Simulation summary

K₂Ti₂F₄Br₃Cl (I4mm) by DFT (LDA) -> magnetization M 0.17 μ_B/atom
Mn3Si (Fm-3m), -3.6% uniaxial strain along [001] by AM05 -> magnetization M 0.31 μ_B/atom
NdTeF (Cmme) by DFT-r2SCAN -> magnetization M 0.00 μ_B/atom
MnCoNi₄ (Pmm2) by optB88-vdW -> magnetization M 1.17 μ_B/atom
MgV₂Te₄ (C2/m) by HSE12 -> magnetization M 0.57 μ_B/atom
LaFeF₆ (Fm3̄m) by DFT-HSE06 -> magnetization M 0.62 μ_B/atom
Fe₆SiGe₂ (P6̄2m) by WC -> magnetization M 1.36 μ_B/atom
Mg₄Mn₄SnSi₂Ge (I4mm) by DFT-r2SCAN -> magnetization M 1.16 μ_B/atom
HfTa₂MoO₆ (R3) by DFT-r2SCAN (remark: doubtful: two programs disagree under PBEsol) -> magnetization M 0.20 μ_B/atom
MnGa₂S₃O (P1) by DFT-r2SCAN -> magnetization M 0.71 μ_B/atom
ZrRuNiMg (F4̄3m), lattice parameters set to ZrRuNiIn values by BEEF-vdW -> magnetization M 0.00 μ_B/atom
TiAl3-type VPd₃, +2% equibiaxial strain in (001) by DFT-PBEsol -> magnetization M 0.09 μ_B/atom
MgVO3 (Cmcm), +1.6% biaxial strain in the (100) plane, other dimensions held by DFT-PBEsol -> magnetization M 0.20 μ_B/atom
MnFe3 (Pm-3m) by DFT-HSE06 -> magnetization M 3.27 μ_B/atom
Cs₂SrMnBr₆ (Fm3̄m) by DFT-r2SCAN -> magnetization M 0.50 μ_B/atom
AuMnS₂ (R3̄m) by LDA+SOC -> magnetization M 0.50 μ_B/atom
Ir₂FeNi (I4̄m2) by DFT-PBEsol -> magnetization M 0.64 μ_B/atom
Ti3Cd2 (R-3m), on the lattice of Ti3Al2 by DFT-PBEsol -> magnetization M 0.41 μ_B/atom
FePd2Pt (P4/mmm) by DFT-HSE06 -> magnetization M 1.21 μ_B/atom
Fe₄Ni₅ (I4/mmm) by r2SCAN+rVV10 -> magnetization M 1.71 μ_B/atom
Ca₂MnTeO₆ (Fm3̄m) by DFT-r2SCAN (remark: not the ground state) -> magnetization M 0.50 μ_B/atom
Co₉NiIr₂ (P6̄2m) by DFT (LDA) -> magnetization M 1.19 μ_B/atom
LaNiMnGe₂ (F222) by DFT-PBEsol -> magnetization M 0.68 μ_B/atom
PdNiCuSi (I4̄m2), lattice parameters set to PdNiCuGa values by DFT-HSE06 -> magnetization M 0.12 μ_B/atom
BaMnGe (P4/nmm), -1% equibiaxial strain in (100) by DFT-r2SCAN -> magnetization M 1.36 μ_B/atom
Ag₂FeVS₄ (Amm2), lattice parameters set to Ag₂FeSnS₄ values by DFT-PBEsol -> magnetization M 0.13 μ_B/atom
VPd7 (Fm-3m) by r2SCAN+rVV10 -> magnetization M 0.17 μ_B/atom
V₃PtS₃Se₅ (P3m1), lattice parameters set to Sn₃PtS₃Se₅ values by DFT (LDA) -> magnetization M 0.30 μ_B/atom
LuCo₄Au (F4̄3m) by DFT-PBEsol -> magnetization M 0.92 μ_B/atom
CaRuO₄ (I4₁/a), -1% equibiaxial strain in (001) by PBEsol+SOC -> magnetization M 0.00 μ_B/atom
SnVS3Se (P3m1), on the lattice of SnTaS3Se by r2SCAN+rVV10 -> magnetization M 0.17 μ_B/atom
stannite Cu₂MnGeSe₄ by PBEsol+SOC -> magnetization M 0.62 μ_B/atom